Simulation summary

With SevenNet-l3i5 (machine-learned potential), we obtain for Cu3Au-type LiAu3 (in the unit cell of NiAu3) a longitudinal speed of sound in a polycrystal of 3.185 km/s, a transverse speed of sound in a polycrystal of 1.290 km/s and an elastic Debye temperature of 171.1 K.
Calculations on cobalt ferrite in Fd-3m, cubic ((001) biaxial strain, ε = +0.5%) with DFT-PBE yield a theoretical band gap of 0.00 eV.
With SevenNet-0+D3(BJ) (machine-learned potential), we obtain for ordered NaTa0.5Nb0.5O3 in R3, rhombohedral ((0001) biaxial strain, ε = -3%) (remark: without LO-TO splitting) a highest zone-center phonon of 933 cm-1.
With DFT-PBEsol, we obtain for HfNbO4 in P-4m2 a formation energy of -2.97 eV/atom.
Calculations on BaSrHfSnO6 in F-43m, cubic with HSEsol yield a theoretical band gap of 5.70 eV.
With DFT-PBEsol, we obtain for PdAu in R-3m (+2.4% biaxial strain in the (0001) plane) a strain normal to the (0001) plane of -2.320 %.
With PET-OMat-S (machine-learned potential), we obtain for Li2ScTaRh4 in R-3m, rhombohedral a bulk modulus of 141 GPa.
With DFT-PBEsol, we obtain for InGaNSb in Pmm2, orthorhombic a volume of 20.8 Å³/atom.